r2SCAN+rVV10//rev-vdW-DF2 run on dissociation of adsorbed CHC to adsorbed CH and C on the Ru(0001) surface with atomic iodine preadsorbed at a coverage of 5.9 nm⁻², 1.02 nm² cell (remark: the same calculation in rev-vdW-DF2 missed its lab check on clean surfaces' barriers) finished: activation energy from the adsorbed reactant = 1.18 eV, activation energy of the reverse reaction from the separately adsorbed products = 1.60 eV, transition-state destabilization relative to the clean surface, both energies referenced to the gas (positive = less stable) = 1.39 eV
rev-vdW-DF2 run on dissociation of adsorbed MoO2F into adsorbed MoOF and O on Mo(321) (remark: this method missed its lab check) finished: activation energy from the adsorbed reactant = 0.69 eV
r2SCAN+rVV10//rev-vdW-DF2 run on the reaction CH3NH2* → CH3* + NH2* on Si-terminated C49-TiSi2(021) (axes a < c < b) (remark: the same calculation in rev-vdW-DF2 missed its lab check) finished: activation energy from the adsorbed reactant = 1.39 eV, E_TS relative to the gas-phase reactant = 0.27 eV
RPBE//rev-vdW-DF2 run on reaction cyclo[CH(Si)CHCHCHCH]* → (Cp)* + Si* on Si-terminated MnP-type RhSi(011) (axes b < a < c) finished: activation energy from the adsorbed reactant = 0.40 eV
RPBE//rev-vdW-DF2 run on MoO2(NH2)Br* rearrangement to MoO2(HBr)(NH)* over Mo/N-terminated β-Mo2N(001) (remark: the program warned about an electronic state; only an estimate, as no saddle converged) finished: activation energy from the adsorbed reactant = 2.73 eV
RPBE//rev-vdW-DF2 run on elementary step CCHCHCHC* + * → CHCHC* + CHC* on Si-terminated NiSi2(111) (remark: the surface itself rearranges) finished: activation energy from the adsorbed reactant = 1.33 eV
optB88-vdW//rev-vdW-DF2 run on Cl atom transfer from adsorbed SiCl2F2 to the Si-terminated (112) surface of tetragonal WSi2, leaving SiClF2* (remark: the same calculation in rev-vdW-DF2 missed its lab check; the saddle is mainly another motion than the bond's breaking) finished: activation energy from the adsorbed reactant = 0.38 eV, E_TS relative to the gas-phase reactant = -0.04 eV
optB88-vdW//rev-vdW-DF2 run on reaction HCN* → CN* + H* on Si-terminated ZrSi2(021) (axes c < a < b) (remark: the same calculation in rev-vdW-DF2 missed its lab check; the surface itself rearranges) finished: activation energy from the adsorbed reactant = 1.29 eV, E_TS relative to the gas-phase reactant = -0.51 eV